Simulation summary

crystal & case & theory & remark & result \\
\hline
O DB with two Hf back bonds near the amorphous HfO$_2$/monolayer WS$_2$ interface & 1.1 Å into the amorphous HfO2 from interface 2, total charge 0, reaction: O-H + H′2 → O-H′ + HH′ & HSE06+D3(BJ) & one path at one site in one model; not checked against measurements & initial-state energy relative to the isolated neutral passivated site and gas-phase H$_2$ 0.25 eV; energy at the top of the reaction barrier, taking the isolated uncharged passivated site plus H$_2$ in vacuum as zero 3.12 eV; FS energy vs. lone neutral passivated center and H$_2$(g) 0.25 eV \\
Si dangling bond backed by two C and one N near the nitrided SiO$_2$/4H-SiC(11$\bar{2}$0) interface & 0.6 Å into the 4H-SiC from interface 1, total charge 0, reaction: Si-H + H′2 → Si-H′ + HH′ & r2SCAN+rVV10 & one path at one site in one model; an end point may not be fully relaxed; the same calculation in HSE06 missed its lab check & initial-state energy relative to the isolated neutral passivated site and gas-phase H$_2$ 0.37 eV; energy at the top of the reaction barrier, taking the isolated uncharged passivated site plus H$_2$ in vacuum as zero 2.46 eV; FS energy vs. lone neutral passivated center and H$_2$(g) 0.70 eV \\
SiO$_2$/Si$_{0.75}$Ge$_{0.25}$(001) strained to Si & Si dangling bond (backed by two Si and one Ge, a model of the Pb1 centre) near the interface, 1.0 Å into the Si0.75Ge0.25 from interface 1, total charge 0, reaction: Si-H + H′2 → Si-H′ + HH′ & HISS & one path at one site in one model; the same calculation in HSE06 missed its lab check & initial-state energy relative to the isolated neutral passivated site and gas-phase H$_2$ 0.12 eV; energy at the top of the reaction barrier, taking the isolated uncharged passivated site plus H$_2$ in vacuum as zero 2.93 eV; FS energy vs. lone neutral passivated center and H$_2$(g) 0.01 eV \\
model 2 of the SiO$_2$/Si(001) interface & Si dangling bond (backed by three Si, a centre of the Pb family) near the interface, 1.2 Å into the Si from interface 2, total charge 0, reaction: Si-H + H′2 → Si-H′ + HH′ & HISS & one path at one site in one model; the reactants have a lower arrangement; the same calculation in HSE06 missed its lab check & initial-state energy relative to the isolated neutral passivated site and gas-phase H$_2$ 0.43 eV \\
unsaturated bond on a Ga atom bonded to three N atoms, close to the interface of Si$_3$N$_4$ on the polar faces of Al$_{0.25}$Ga$_{0.75}$N & 0.6 Å into the Al0.25Ga0.75N from interface 1, the metal face, (0001), of Al0.25Ga0.75N against Si3N4, total charge 0, reaction: Ga-H + H′2 → Ga-H′ + HH′ & r2SCAN+rVV10 & one path at one site in one model; the bonds that change differ from those named; not checked against measurements & initial-state energy relative to the isolated neutral passivated site and gas-phase H$_2$ 0.67 eV; energy at the top of the reaction barrier, taking the isolated uncharged passivated site plus H$_2$ in vacuum as zero 1.64 eV; FS energy vs. lone neutral passivated center and H$_2$(g) 0.67 eV \\
near-interface N-Si2 dangling bond in the Si$_4$O$_5$N$_2$/Si(001) system & 4.6 Å into the amorphous Si4O5N2 from interface 2, total charge 0, reaction: N-H + H′2 → N-H′ + HH′ & HSE06 & one path at one site in one model; the reactants have a lower arrangement; not checked against measurements & initial-state energy relative to the isolated neutral passivated site and gas-phase H$_2$ 0.13 eV \\
Si dangling bond with mixed Ge/O/Si backbonding near the interface of a HfO$_2$/SiO$_2$ stack on Si$_{0.75}$Ge$_{0.25}$(001) pseudomorphic to Si & 0.6 Å into the Si0.75Ge0.25 from interface 1, the upper (001) face of Si0.75Ge0.25 against SiO2, total charge 0, reaction: Si-H + H′2 → Si-H′ + HH′ & r2SCAN+rVV10 & one path at one site in one model; the same calculation in HSE06 missed its lab check & initial-state energy relative to the isolated neutral passivated site and gas-phase H$_2$ 0.47 eV; FS energy vs. lone neutral passivated center and H$_2$(g) 0.12 eV \\
(Si2Ga)≡N• dangling bond near the Si$_3$N$_4$/polar GaN interfaces & 1.1 Å into the amorphous Si3N4 from interface 1, the Ga face, (0001), of GaN against Si3N4, total charge 0, reaction: N-H + H′2 → N-H′ + HH′ & HSE06 & one path at one site in one model; not checked against measurements & initial-state energy relative to the isolated neutral passivated site and gas-phase H$_2$ 0.89 eV; energy at the top of the reaction barrier, taking the isolated uncharged passivated site plus H$_2$ in vacuum as zero 3.84 eV; FS energy vs. lone neutral passivated center and H$_2$(g) 0.89 eV \\